Calculated properties

compound	symmetry	system	functional	result
BaCeMoN4	P21/m	-	r2SCAN meta-GGA	hole mass along the b-axis 1.0 m0; hole effective mass at 3 degrees from the crystallographic a direction 4.4 m0
C₁₈H₁₆FNO	#4	-	r²SCAN+rVV10	hole mass along the b-axis 11 m0; a-axis hole effective mass 19 m0
La₆As₃SeS₂	#12	-	r²SCAN+rVV10	⟨V_Bader⟩(La) 23.0 Å3; ⟨V_Bader⟩(As) 34.3 Å3; ⟨V_Bader⟩(Se) 32.9 Å3; ⟨V_Bader⟩(S) 30.1 Å3
Ba₄Sb₂O₉	#176	-	r²SCAN shifted to the HSE06 gap	direct absorption edge (α = 1 μm⁻¹) 5.33 eV; calculated absorption onset energy minus bandgap 0.42 eV; direct absorption edge (α = 10 μm⁻¹) 5.99 eV; α_dir(589 nm) 0.00 per μm; limiting efficiency of a 0.5-micrometre-thick solar cell based on the direct absorption spectrum 0.0 %
LaTa2O5N	P21	-	r2SCAN meta-GGA	formation energy from the elements -3.05 eV per atom
Tl₃Rh₃NpS₈	#166	Np-237 Mossbauer data	r2SCAN meta-GGA	Np Mössbauer isomer shift with respect to NpAl₂ -9 mm/s
CeAc₂CuS₅	#36	-	r2SCAN meta-GGA	plasma frequency 0.67 eV; Fermi-surface rms average of vF 1.44 ×10⁵ m/s; figure of merit ρ0λ 339 ×10⁻¹⁶ Ω m²; minimum plasma frequency 0.51 eV; Drude plasma energy (maximum over directions) 0.74 eV; figure of merit ρλ along the optimal transport axis 248 ×10⁻¹⁶ Ω m²
LaCoSb₃	#57	-	r2SCAN meta-GGA	average La Bader charge 1.50 e; average Co Bader charge -0.18 e; average Sb Bader charge -0.44 e